Computed values

Formula & Symmetry & Functional & Remark & Result \\
\hline
In$_2$GeTe & I$\bar{4}$2d, tetragonal & r2SCAN meta-GGA & - & lowest optical phonon at the zone centre (negative if imaginary) 41.29 cm⁻¹ \\
HfPt$_2$Se$_5$Te & P3m1, trigonal & rVV10 & - & formation energy -0.64 eV per atom \\
Na$_3$La$_2$AcTe$_6$ & C2/m, monoclinic & DFT (PBEsol) & doubtful & electron effective mass 0.46 electron masses \\
K2Li2ZrSe4 & C222 & DFT (PBEsol) & - & electron effective mass 1.06 electron masses \\
GaAlB2N4 & R3m & DFT (PBEsol) & - & electron effective mass 0.41 electron masses \\
ordered CaSe$_{0.5}$Te$_{0.5}$ & R$\bar{3}$m, rhombohedral & PET-OMAD-S (machine-learned potential) & - & volume 28.1 Å³ per atom \\
MgScAgNi & F$\bar{4}$3m, cubic & DFT (PBEsol) & - & elastic Debye temperature 314.1 K \\
ordered Al$_{0.5}$In$_{0.5}$P$_{0.25}$As$_{0.75}$ & C2/m, monoclinic & BLYP & - & theoretical band gap 0.00 eV \\